Calculated properties

aqueous-phase hydrolytic cleavage of the Si–F bond of Si(OH)3-F with H3O⁺ as the acid, 6 additional explicit H₂O, etchant at 1 mol L⁻¹, associative reaction path by ωB97M-V/C-PCM//B3LYP-D4 (remark: this method missed its lab check; in ωB97M-V/SMD it lies below a neighboring minimum, so is no barrier from that side; probably too high, as the hydronium must stay beside the bond) => free energy of the hydrogen-transfer transition state TS2 with respect to the isolated reactants at 25 °C 62.5 kJ/mol
aqueous-phase Si–Br cleavage through HF attack on a Si(SiH3)3–Br cluster representing silicon after halogen etching, 6 additional explicit H₂O, etchant at 1 mol L⁻¹, associative reaction path by r2SCAN-D4/SMD//B3LYP-D4 (remark: this method missed its lab check; in ωB97M-V/SMD it lies below a neighboring minimum, so is no barrier from that side) => TS2 free energy vs. free reactants (2 H transfers, 25 °C) -5.1 kJ/mol
reaction in water in which H2O2, acting with the H3O⁺ cation, oxidizes the Ga–As bond of Ga(OH)2(H2O)-AsH2 (a molecular model of GaAs), stepwise oxidation mechanism, with 3 additional explicit waters, etchant as a preformed complex at 1 M by ωB97M-V/C-PCM//B3LYP-D4 (remark: this method missed its lab check; probably too high, as this functional overestimates saddles with a long O-O bond; includes the metal's uptake of water; the metal may hold too few waters) => Gibbs energy of the second transition state relative to the separated reactants (Ga-O forms, As-O forms, Ga-As breaks, O-O breaks and 2 H transfers, 25 °C) 61.6 kJ/mol
aqueous cleavage of the Si-O bond of SiF-O at a bridgehead of the cage Si(OSiH2O)3SiH (a cluster model of SiO2) by HF with H3O⁺, extra explicit H2O: 3, etchant: 1 mol/L, preassociated, mechanism: associative by r2SCAN-D4/SMD//B3LYP-D4 (remark: this method missed its lab check; in ωB97M-V/SMD it lies below a neighboring minimum, so is no barrier from that side) => free energy of the hydrogen-transfer transition state TS2 with respect to the isolated reactants at 25 °C 45.5 kJ/mol, ΔG(TS3, Si–O cleavage) vs. separated reactants at 25 °C 51.1 kJ/mol
anionic HF2⁻ cleavage of the Sn-O bond of the Sn(CH3)2(OH)-OSn(OH)2CH3 cluster (tin-oxo resist model) in water, 3 extra explicit H2O, [etchant] = 1 M, incoming ligand coordinates to the metal first by r2SCAN-D4/SMD//B3LYP-D4 (remark: this method missed its lab check; no saddle was found, so a constrained structure stands in for it; includes the metal's uptake of water; the metal may hold too few waters; forms with a further bridge, which can be much lower, were left out) => ΔG‡(TS2) with respect to the separated reactants for Sn–F bond formation at 25 °C -9.8 kJ/mol, ΔG_TS4 relative to the sum of the isolated reactants (Sn-O scission, T = 25 °C) -12.1 kJ/mol
rupture of the silicon–oxygen bond of the low-k organosilicate model compound Si(CH3)2(OH)-OSi(OH)3 by the HF2⁻ anion in an aqueous medium, 3 additional explicit H₂O, etchant at 1 mol L⁻¹, associative reaction path by LC-ωPBE-D3(BJ)/SMD//B3LYP-D4 (remark: this method missed its lab check; no saddle was found, so a constrained structure stands in for it) => ΔG_TS2 (Si-O breaking + H transfer, T = 25 °C, relative to the free reactants) 84.1 kJ/mol
aqueous cleavage of the Si-O bond of Si(OH)F2-OH by HF2⁻ with NH4⁺, extra explicit H2O: 3, etchant: 1 mol/L, preassociated, mechanism: associative by PBE0-D3(BJ)/SMD//B3LYP-D4 (remark: this method missed its lab check; in ωB97M-V/SMD it lies below a neighboring minimum, so is no barrier from that side) => free energy of the hydrogen-transfer transition state TS2 with respect to the isolated reactants at 25 °C 3.3 kJ/mol
splitting of the Ti–N bond of Ti(OH)3-NHTi(OH)3 (a molecular model of the oxidised surface of titanium nitride) on reaction with HBr in water, microsolvated by 3 additional H2O, c(preassociated etchant) = 1 mol/L, entering ligand first adds to the metal center by LC-ωPBE-D3(BJ)/SMD//B3LYP-D4 (remark: this method missed its lab check; no saddle was found, so a constrained structure stands in for it; includes the metal's uptake of water; the metal may hold too few waters; forms with a further bridge, which can be much lower, were left out) => ΔG(isolated reactants → transition state 2) for cleavage of the Ti–N bond at 25 °C -26.0 kJ/mol
aqueous cleavage of the Si-O bond of Si(C(CH3)3)(OH)2-OSiH3 (a cluster model of a low-k film or a silane's monolayer) by acid hydrolysis with H3O⁺, 3 additional explicit H₂O, etchant at 1 mol L⁻¹, associative reaction path by PBE0-D3(BJ)/SMD//B3LYP-D4 (remark: this method missed its lab check; in ωB97M-V/SMD it lies below a neighboring minimum, so is no barrier from that side; probably too high, as the hydronium must stay beside the bond) => ΔG(isolated reactants → transition state 2) for cleavage of the Si–O bond at 25 °C 101.9 kJ/mol
Si–N bond-breaking reaction of the SiCN model cluster Si(CH3)2(NH2)-NHSiH3 with HF and H3PO4 in water, extra explicit H2O: 3, etchant: 1 mol/L, preassociated, mechanism: associative by LC-ωPBE-D3(BJ)/SMD//B3LYP-D4 (remark: this method missed its lab check; in ωB97M-V/SMD it lies below a neighboring minimum, so is no barrier from that side) => free energy of the hydrogen-transfer transition state TS2 with respect to the isolated reactants at 25 °C -27.0 kJ/mol
combined attack of HF and H3O⁺ on a ScCl2(H2O)-NHSc(OH)2(H2O) cluster representing ScN with Sc–N bond rupture in aqueous medium, microsolvated by 3 additional H2O, c(preassociated etchant) = 1 mol/L, entering ligand first adds to the metal center by LC-ωPBE-D3(BJ)/SMD//B3LYP-D4 (remark: this method missed its lab check; no saddle was found, so a constrained structure stands in for it; a structure keeps a stray imaginary mode; includes the metal's uptake of water; the metal may hold too few waters; forms with a further bridge, which can be much lower, were left out) => ΔG(isolated reactants → transition state 2) for cleavage of the Sc–N bond at 25 °C -123.3 kJ/mol
aqueous cleavage of the Ga-O bond of Ga(OH)2(H2O)-OZn(OH)(H2O)2 (a cluster model of an oxide of In, Ga, Zn or Sn, such as IGZO or ITO) by oxalic acid, 3 extra explicit H2O, [etchant] = 1 M, incoming ligand coordinates to the metal first by LC-ωPBE-D3(BJ)/SMD//B3LYP-D4 (remark: this method missed its lab check; no saddle was found, so a constrained structure stands in for it; in ωB97M-V/SMD it lies below a neighboring minimum, so is no barrier from that side; includes the metal's uptake of water; the metal may hold too few waters; forms with a further bridge, which can be much lower, were left out) => ΔG‡(TS2) with respect to the separated reactants for Ga–O bond formation at 25 °C -52.9 kJ/mol